Formula & Symmetry & Case & Method & Remark & Result & observed \\
\hline
cubic TiMnRhGe & F-43m & biaxially strained by +1.6% in the (001) plane & r²SCAN & - & computed direct gap E$_{g}$,dir 0.409 eV & - \\
Pt3Mg & Cmmm & - & rev-vdW-DF2 & - & density of states within about 0.2 eV of the Fermi energy 0.721 states/eV per atom; mean carrier speed at the Fermi energy 5.097 10⁵ m/s; modulus of rigidity (Hill average) 79.86 GPa; Young's modulus E in the Hill approximation 211.6 GPa; Poisson's ratio (Voigt–Reuss–Hill average) 0.325; v$_{L}$ (polycrystal) 4.324 km/s & - \\
tetragonal RbLiWO$_{4}$ & I-4 & -3.6% strain along the [001] axis, no transverse cell relaxation & GGA-PBEsol & - & lowest optical-branch frequency at the BZ center (negative for an imaginary mode) 80.99 cm-1 & - \\
GeBiTe2Se & C2 & - & rVV10 & - & K$_{0}$ 26 GPa & - \\
orthorhombic Sc$_{2}$HfRu$_{3}$Si$_{3}$ & Amm2 & - & r²SCAN & - & e-ph coupling constant 0.435; electronic mean free path ℓ at 300 K 4.017 nm & - \\
LiYPdGe & F-43m & - & HSE12s & - & computed direct gap E$_{g}$,dir 0.978 eV & - \\
tetragonal NaCuC$_{2}$ & P4/mmm & under uniaxial strain of +0.5% in the [100] direction & GGA-PBEsol & doubtful & ⟨ε$_{∞}$⟩ 4.872; direction-averaged n(0) 2.207 & - \\
rhombohedral ordered AlTe$_{0.5}$S$_{0.5}$ & R3m & lattice fixed to that of Ga$_{2}$TeS & OFR2 & - & density of states within about 0.2 eV of the Fermi energy 0.246 states/eV per atom; mean carrier speed at the Fermi energy 6.377 10⁵ m/s & - \\
monoclinic Al$_{2}$S$_{3}$ & C2/m & biaxially strained by -3% in the (001) plane & MACE-MPA-0+D3(BJ) (machine-learned potential) & - & lowest optical-branch frequency at the BZ center (negative for an imaginary mode) 51.95 cm-1 & - \\
tetragonal NiAlGe & P4/nmm & - & r²SCAN & - & volume per atom 14.3 Å³/atom & - \\
trigonal ordered Hg$_{0.125}$Zn$_{0.875}$Se & P3m1 & - & r²SCAN & - & m$_{e}$* 0.11 m_e & - \\
cubic Ba$_{2}$TiFeO$_{6}$ & Fm-3m & - & BEEF-vdW & - & net magnetization 0.40 μB per atom & - \\
rhombohedral ordered Sc$_{0.4}$Ga$_{0.2}$Al$_{0.4}$N & R-3m & lattice fixed to that of Sc$_{2}$InAl$_{2}$N$_{5}$ & LDA & - & computed direct gap E$_{g}$,dir 1.453 eV & - \\
monoclinic Lu₄N₂TeSSe & Cm & - & r²SCAN & - & crystallographic density D$_{x}$ 8.188 g/cc; mean NN distance 2.350 Å; a 13.13 Å; b lattice parameter 3.854 Å; c-axis lattice parameter 10.07 Å; cell angle beta (conventional cell) 129.7 degrees & - \\
hexagonal Zr$_{3}$CoNi$_{2}$Si$_{3}$ & P-62m & - & BEEF-vdW & - & formation energy -0.76 eV per atom & - \\
rhombohedral Ba$_{2}$LaTaO$_{6}$ & R-3 & - & vdW-DF & - & volume per atom 17.1 Å³/atom & - \\
ZrTi3Co4Si4 & I4mm & - & SCAN & doubtful: it includes the strain energy of another functional's geometry & formation energy -0.75 eV per atom & - \\
orthorhombic Cs$_{2}$Na$_{2}$TiTe$_{4}$ & C222 & - & r²SCAN & - & formation energy -1.15 eV per atom & - \\
ZrGe4SiN8 & R3m & - & SCAN+rVV10 & - & computed band gap E$_{g}$ 1.75 eV & - \\
monoclinic ordered GaP$_{0.8}$Sb$_{0.2}$ & Cm & - & MACE-MPA-0 (machine-learned potential) & - & θ$_{D}$ from the mean sound velocity 347.5 K & - \\
triclinic TaRuNiCu & P-1 & - & r²SCAN & - & density of states within about 0.4 eV of the Fermi energy 0.330 states/eV per atom; largest normal-mode wavenumber at the simulation cell's Brillouin-zone center 260.7 cm-1 & - \\
2H-Si$_{0.5}$Ge$_{0.5}$ & - & shear strain of +3.6% between the [11-20] and [0001] directions & MN15-L & - & computed band gap E$_{g}$ 0.72 eV & Si0.5Ge0.5 (alloy, amorphous): optical gap 1.45 eV (film, hydrogenated a-Si,Ge:H, about 50 at.% Ge, glow discharge, Tauc plot) \\
trigonal BiGa$_{2}$Al$_{3}$As$_{6}$ & P3m1 & - & r2SCAN+SOC & - & formation energy -0.37 eV per atom & - \\
monoclinic ordered Mg$_{0.25}$Cd$_{0.5}$Zn$_{0.25}$Te & Cm & - & SCAN & doubtful: it includes the strain energy of another functional's geometry & formation energy -0.59 eV per atom & - \\
orthorhombic Cs$_{3}$Au$_{2}$I & Immm & - & GGA-PBEsol & doubtful & hole conductivity effective mass (directional harmonic mean) 0.991 m_e & - \\
CaSc2O4 & Fd-3m & - & BLYP & - & computed direct gap E$_{g}$,dir 3.911 eV & - \\
tetragonal LaBi$_{2}$O$_{4}$Br & P4/mmm & - & WC & - & volume per atom 18.4 Å³/atom & - \\
Heusler-type Mn$_{3}$Si & - & under uniaxial strain of -2.4% in the [001] direction & r²SCAN & - & density of states within about 0.2 eV of the Fermi energy 0.453 states/eV per atom; mean carrier speed at the Fermi energy 2.845 10⁵ m/s; spin polarization P close to the Fermi level -88.84 %; largest local magnetic moment (spin contribution) 1.643 μB & unstrained Mn3Si (Heusler type, Fm-3m): ordered moment 2 μB (for Mn, Mn I site, approximate) \\
trigonal MgBe$_{7}$S$_{5}$Se$_{3}$ & P3m1 & - & HSE & - & m$_{e}$* 0.50 m_e & - \\
orthorhombic B$_{3}$AlP$_{3}$As & Amm2 & under 4.5 GPa pressure & r²SCAN & - & density of states within about 0.2 eV of the Fermi energy 0.021 states/eV per atom & - \\
trigonal AlSiTe$_{3}$ & P-31m & - & rVV10 & without LO-TO splitting & highest Γ-point phonon frequency 476 cm-1 & - \\
TaPd2 & Immm & +3.6% biaxial strain in the (001) plane & HSE & - & mean carrier speed at the Fermi energy 5.694 10⁵ m/s; total energy per atom referenced to zero strain 43.09 meV/atom; direction-averaged in-plane stress σ$_{ip}$ (positive for tension) 11.84 GPa & - \\